First-principles data

Crystal	System	Functional	Remark	Log10 of the forward rate constant in s⁻¹ (200 °C)	Log10 of the forward rate constant in s⁻¹ (300 °C)	Log10 of the forward rate constant in s⁻¹ (400 °C)
reaction chd* → cyclo[CH2CHCHCHCHCH]* + H* on Ir(111) precovered with 1.9 hfac per nm²	1.61 nm² cell, chd: 1,3-cyclohexadiene, hfac: hexafluoroacetylacetonate	harmonic transition-state theory on r²SCAN+rVV10//rev-vdW-DF2	the same calculation in rev-vdW-DF2 missed its lab check on clean surfaces' barriers; may be too fast, as any rise to the separated fragments isn't counted	9.5	10.1	10.5